Simulation summary

Formula & Symmetry & Case & Theory & Work function [eV] \\
\hline
Ti$_3$TaN$_4$ & Pm-3m, no. 221 & (110) slab, terminated by half a plane of Ti$_2$N$_2$, with TiTaN$_2$ beneath & r2SCAN meta-GGA & 3.0 \\
Co5PtS8 & F-43m & (110) surface, ending in half a plane of S over half a plane of Co, half a plane of S and Co3PtS4 & r2SCAN meta-GGA & 5.5 \\
CuPt$_2$S$_4$ & P2/m, no. 10 & (10-1) slab, S-terminated, with Pt$_2$S$_2$ beneath & r2SCAN meta-GGA & 5.8 \\
Nb$_2$RhPt & I4/mmm, no. 139 & (101) slab, Rh-terminated, with Nb beneath & r2SCAN meta-GGA & 4.4 \\
ScAuSi & P-6m2, no. 187 & (10-11) slab, Si-terminated, with Sc beneath & r2SCAN meta-GGA & 3.9 \\
BaIr$_2$GaP & I4mm, no. 107 & (001) slab, terminated by half a plane of Ba, with Ga beneath & r2SCAN meta-GGA & 1.5 \\
Yb$_3$AuIn$_3$Ge$_2$ & P-62m, no. 189 & (10-10) slab, Yb-terminated, with Ge beneath & r2SCAN meta-GGA & 3.2 \\
Ta$_3$AlC & Cmcm, no. 63 & (010) slab, Al-terminated, with 2 Ta beneath & r2SCAN meta-GGA & 4.3 \\
Mn$_3$Pt & P-4m2, no. 115 & (111) slab, Mn$_3$Pt-terminated, with Mn$_3$Pt beneath & r2SCAN meta-GGA & 4.5 \\
Zr$_2$Ag & I4/mmm, no. 139 & (001) slab, Ag-terminated, with Zr beneath & r2SCAN meta-GGA & 3.8 \\
CaHgPb & P63/mmc & (11-24) surface, ending in CaHgPb over CaHgPb & r2SCAN meta-GGA & 3.7 \\
NbRhSi & Pnma, no. 62 & (100) slab, terminated by half a plane of Nb, with Rh beneath & r2SCAN meta-GGA & 4.0 \\